Computed values

Zn4MnSe4S (space group Imm2), at 300 K / r2SCAN / lattice thermal conductivity κL of an individual 100 nm crystallite along the a axis: 6.6 W m⁻¹ K⁻¹ / intragranular κ_lat along the b axis (grain size 100 nm): 4.2 W m⁻¹ K⁻¹ / lattice thermal conductivity along the c axis within a single 100 nm grain: 5.3 W m⁻¹ K⁻¹
Dy2O2S (dysprosium oxysulfide) (space group P-3m1, No. 164), temp. 600 K / r2SCAN / lattice thermal conductivity κL of an individual 100 nm crystallite along the a axis: 5.9 W m⁻¹ K⁻¹ / intragranular κ_lat along the b axis (grain size 100 nm): 5.9 W m⁻¹ K⁻¹ / lattice thermal conductivity along the c axis within a single 100 nm grain: 3.1 W m⁻¹ K⁻¹
MgGeN2 (magnesium germanium nitride) (space group I-42d, No. 122), temp. 600 K / r2SCAN / lattice thermal conductivity κL of an individual 100 nm crystallite along the a axis: 16 W m⁻¹ K⁻¹ / intragranular κ_lat along the b axis (grain size 100 nm): 16 W m⁻¹ K⁻¹ / lattice thermal conductivity along the c axis within a single 100 nm grain: 18 W m⁻¹ K⁻¹
FeZr3F15 (space group R-3c), at 600 K / r2SCAN+U / lattice thermal conductivity κL of an individual 100 nm crystallite along the a axis: 1.8 W m⁻¹ K⁻¹ / intragranular κ_lat along the b axis (grain size 100 nm): 1.8 W m⁻¹ K⁻¹ / lattice thermal conductivity along the c axis within a single 100 nm grain: 2.5 W m⁻¹ K⁻¹
CuCoAlSe4 (space group P4_122, No. 91), temp. 600 K / r2SCAN (remark: metallic, and in good metals electrons carry most of the heat; the lattice part leaves out scattering by electrons, so may be too high) / lattice thermal conductivity κL of an individual 100 nm crystallite along the a axis: 2.4 W m⁻¹ K⁻¹ / intragranular κ_lat along the b axis (grain size 100 nm): 2.4 W m⁻¹ K⁻¹ / lattice thermal conductivity along the c axis within a single 100 nm grain: 2.5 W m⁻¹ K⁻¹
BaCa2F6 (space group C2/m), at 300 K / r2SCAN / lattice thermal conductivity κL of an individual 100 nm crystallite along the a axis: 1.1 W m⁻¹ K⁻¹ / intragranular κ_lat along the b axis (grain size 100 nm): 1.8 W m⁻¹ K⁻¹ / lattice thermal conductivity along the c axis within a single 100 nm grain: 1.2 W m⁻¹ K⁻¹
Ca2PbSi3O9 (space group P-1), at 600 K / r2SCAN / lattice thermal conductivity κL of an individual 100 nm crystallite along the a axis: 1.2 W m⁻¹ K⁻¹ / intragranular κ_lat along the b axis (grain size 100 nm): 1.2 W m⁻¹ K⁻¹ / lattice thermal conductivity along the c axis within a single 100 nm grain: 1.0 W m⁻¹ K⁻¹
Cs3GdSb2O6 (space group P-3m1, No. 164), temp. 600 K / r2SCAN / lattice thermal conductivity κL of an individual 100 nm crystallite along the a axis: 1.2 W m⁻¹ K⁻¹ / intragranular κ_lat along the b axis (grain size 100 nm): 1.2 W m⁻¹ K⁻¹ / lattice thermal conductivity along the c axis within a single 100 nm grain: 0.50 W m⁻¹ K⁻¹
Mn2GeSe4 (space group Pnma), at 600 K / r2SCAN / lattice thermal conductivity κL of an individual 100 nm crystallite along the a axis: 0.64 W m⁻¹ K⁻¹ / intragranular κ_lat along the b axis (grain size 100 nm): 0.81 W m⁻¹ K⁻¹ / lattice thermal conductivity along the c axis within a single 100 nm grain: 1.0 W m⁻¹ K⁻¹
EuSnSbO6 (space group P312, No. 149), temp. 600 K / r2SCAN / lattice thermal conductivity κL of an individual 100 nm crystallite along the a axis: 3.9 W m⁻¹ K⁻¹ / intragranular κ_lat along the b axis (grain size 100 nm): 3.9 W m⁻¹ K⁻¹ / lattice thermal conductivity along the c axis within a single 100 nm grain: 3.0 W m⁻¹ K⁻¹
MgCrN2 (space group P6_3/mmc, No. 194), temp. 600 K / r2SCAN / lattice thermal conductivity κL of an individual 100 nm crystallite along the a axis: 21 W m⁻¹ K⁻¹ / intragranular κ_lat along the b axis (grain size 100 nm): 21 W m⁻¹ K⁻¹ / lattice thermal conductivity along the c axis within a single 100 nm grain: 11 W m⁻¹ K⁻¹
ReBr3 (rhenium tribromide) (space group R-3m, No. 166), temp. 300 K / r2SCAN+rVV10 / lattice thermal conductivity κL of an individual 100 nm crystallite along the a axis: 0.54 W m⁻¹ K⁻¹ / intragranular κ_lat along the b axis (grain size 100 nm): 0.54 W m⁻¹ K⁻¹ / lattice thermal conductivity along the c axis within a single 100 nm grain: 0.32 W m⁻¹ K⁻¹
BaEr2Se4 (space group Pnma, No. 62), temp. 600 K / r2SCAN+rVV10 / lattice thermal conductivity κL of an individual 100 nm crystallite along the a axis: 0.78 W m⁻¹ K⁻¹ / intragranular κ_lat along the b axis (grain size 100 nm): 1.6 W m⁻¹ K⁻¹ / lattice thermal conductivity along the c axis within a single 100 nm grain: 0.86 W m⁻¹ K⁻¹
La3AgSnSe7 (space group P6_3, No. 173), temp. 300 K / r2SCAN+rVV10 / lattice thermal conductivity κL of an individual 100 nm crystallite along the a axis: 0.76 W m⁻¹ K⁻¹ / intragranular κ_lat along the b axis (grain size 100 nm): 0.76 W m⁻¹ K⁻¹ / lattice thermal conductivity along the c axis within a single 100 nm grain: 1.1 W m⁻¹ K⁻¹
LuCrO3 (lutetium chromite) (space group Pnma, No. 62), temp. 600 K / r2SCAN+U / lattice thermal conductivity κL of an individual 100 nm crystallite along the a axis: 3.0 W m⁻¹ K⁻¹ / intragranular κ_lat along the b axis (grain size 100 nm): 2.7 W m⁻¹ K⁻¹ / lattice thermal conductivity along the c axis within a single 100 nm grain: 2.8 W m⁻¹ K⁻¹
fluor-topaz (Al2SiO4F2), temp. 600 K / r2SCAN / lattice thermal conductivity κL of an individual 100 nm crystallite along the a axis: 8.1 W m⁻¹ K⁻¹ / intragranular κ_lat along the b axis (grain size 100 nm): 7.7 W m⁻¹ K⁻¹ / lattice thermal conductivity along the c axis within a single 100 nm grain: 8.1 W m⁻¹ K⁻¹
ordered Ga0.5Al0.5Te (space group P-6m2, No. 187), temp. 300 K / r2SCAN+rVV10 / lattice thermal conductivity κL of an individual 100 nm crystallite along the a axis: 9.2 W m⁻¹ K⁻¹ / intragranular κ_lat along the b axis (grain size 100 nm): 9.2 W m⁻¹ K⁻¹ / lattice thermal conductivity along the c axis within a single 100 nm grain: 0.39 W m⁻¹ K⁻¹
BaB4Se7 (space group Pmn2_1, No. 31), temp. 600 K / r2SCAN / lattice thermal conductivity κL of an individual 100 nm crystallite along the a axis: 1.1 W m⁻¹ K⁻¹ / intragranular κ_lat along the b axis (grain size 100 nm): 1.6 W m⁻¹ K⁻¹ / lattice thermal conductivity along the c axis within a single 100 nm grain: 1.7 W m⁻¹ K⁻¹
Cs2La2PaSe6 (space group C2/m), at 300 K / r2SCAN+rVV10 / lattice thermal conductivity κL of an individual 100 nm crystallite along the a axis: 1.3 W m⁻¹ K⁻¹ / intragranular κ_lat along the b axis (grain size 100 nm): 1.2 W m⁻¹ K⁻¹ / lattice thermal conductivity along the c axis within a single 100 nm grain: 0.73 W m⁻¹ K⁻¹
doubly ordered perovskite NaHoNiWO6, temp. 300 K / r2SCAN+U / lattice thermal conductivity κL of an individual 100 nm crystallite along the a axis: 2.9 W m⁻¹ K⁻¹ / intragranular κ_lat along the b axis (grain size 100 nm): 3.1 W m⁻¹ K⁻¹ / lattice thermal conductivity along the c axis within a single 100 nm grain: 2.2 W m⁻¹ K⁻¹
MgSnN2 (magnesium tin nitride) (space group I-42d, No. 122), temp. 600 K / r2SCAN / lattice thermal conductivity κL of an individual 100 nm crystallite along the a axis: 10 W m⁻¹ K⁻¹ / intragranular κ_lat along the b axis (grain size 100 nm): 10 W m⁻¹ K⁻¹ / lattice thermal conductivity along the c axis within a single 100 nm grain: 12 W m⁻¹ K⁻¹
X1-holmium monosilicate, temp. 300 K / r2SCAN / lattice thermal conductivity κL of an individual 100 nm crystallite along the a axis: 1.8 W m⁻¹ K⁻¹ / intragranular κ_lat along the b axis (grain size 100 nm): 2.3 W m⁻¹ K⁻¹ / lattice thermal conductivity along the c axis within a single 100 nm grain: 2.4 W m⁻¹ K⁻¹
MgCoGaO4 (space group P4122), at 300 K / r2SCAN+U / lattice thermal conductivity κL of an individual 100 nm crystallite along the a axis: 18 W m⁻¹ K⁻¹ / intragranular κ_lat along the b axis (grain size 100 nm): 18 W m⁻¹ K⁻¹ / lattice thermal conductivity along the c axis within a single 100 nm grain: 20 W m⁻¹ K⁻¹
Er2S3 (erbium(III) sulfide) (space group Pnma, No. 62), temp. 300 K / r2SCAN / lattice thermal conductivity κL of an individual 100 nm crystallite along the a axis: 2.1 W m⁻¹ K⁻¹ / intragranular κ_lat along the b axis (grain size 100 nm): 3.3 W m⁻¹ K⁻¹ / lattice thermal conductivity along the c axis within a single 100 nm grain: 2.0 W m⁻¹ K⁻¹